Pt3STe5 (space group #146) by SCAN+rVV10 → enthalpy of formation -0.51 eV atom⁻¹
Zr2Ta3Nb3O12 (space group #1) by BLYP (remark: doubtful: it includes the strain energy of another functional's geometry) → E_mix (ref. ZrNb3O6 and ZrTa3O6, both R-3) -4.257 meV per atom
ZnS (space group #160), +4.5% equibiaxial strain in (0001), other strain components zero by Stillinger-Weber (force field) → strain energy 39.53 meV per atom, average in-plane normal stress (+ tensile, − compressive) 7.126 GPa
TaVSn2 (space group I4mm) by DFT-PBEsol → enthalpy of formation 0.00 eV atom⁻¹
Cd4Zn2Se2Te3S (space group #1), (100) biaxial strain, ε = -1% by DFT-PBEsol → strain energy 1.633 meV per atom, average in-plane normal stress (+ tensile, − compressive) -0.938 GPa
Ba2Ga3Si (space group #38) by DFT-PBEsol → mean atomic volume 26.9 Å3/atom
FrTl2NbS4 (space group I-42m), -0.8% uniaxial strain along [110] by PET-MAD-S 1.6+D3(BJ) (machine-learned potential) → mean atomic volume 31.6 Å3/atom
Lu2VAsO8 (space group #119) by DFT-r2SCAN → direction-averaged optical dielectric constant 3.778, zero-frequency electronic refractive index (directional average) 1.944, linear birefringence (e-ray index minus o-ray index) 0.157
Rh3In2S2 (space group R-3m) by PBEsol+DMFT → maximum dynamically screened moment of a d shell in the paramagnetic state 0.061 μ_B, maximum equal-time d-shell moment 1.191 μ_B, quasiparticle mass renormalisation 1.091
LiHSe (space group #40) by DFT-HSE06 → calculated smallest direct gap 3.702 eV
Sr2AlO3H (space group #107), (110) biaxial strain, ε = -3% by DFT-r2SCAN → a 3.719 Å, c-axis length 12.46 Å, mass density 4.848 g/cc, mean nearest-neighbor separation 2.086 Å, shortest Sr–neighbor distance in the first coordination shell 2.441 Å, largest Sr–ligand distance in the first coordination shell 2.703 Å
ZrTi2HfO8 (space group Cmmm), on the lattice of ZrTi2GeO8 by DFT-HSE06 → calculated smallest direct gap 4.157 eV